Simulation summary

NH2/H-terminated Si(100)-(2×1) (one of each per dimer, all NH2 on the same side of the dimer row), Si atom (in C3H9Si; bonded to 3 C, and to N of the surface) of the adsorbed product of the step N-H* + SiMe3(NMe2) → N-SiMe3* + HNMe2, coverage 0.85 × 10¹⁴ cm⁻²
functional: r²SCAN on r²SCAN+rVV10 geometries
remark: the product may have lower forms
Bader charge of Si (ground state): 2.88 e
Bader charge of Si (with the core hole, counting its charge): 2.19 e
adsorbate's gain of Bader electrons with the core hole (which overstates the charge transfer): 0.31

alpha-quartz SiO2 [P3221], Ge on Si's site, charge 0, atom: Si with 4 O at 1.61 to 1.62 Å, 4.9 Å from the defect
functional: r²SCAN
Bader charge of Si (ground state): 3.26 e
change in the Bader charge of Si (from the perfect crystal): 0.00 e

β-Si3N4 [P63/m], interstitial Si, charge +2, atom: Si with 4 N at 2.06 to 2.52 Å and 1 Si at 2.62 Å, part of the defect
functional: r²SCAN
Bader charge of Si (ground state): 1.30 e
change in the Bader charge of Si (from the perfect crystal): -1.78 e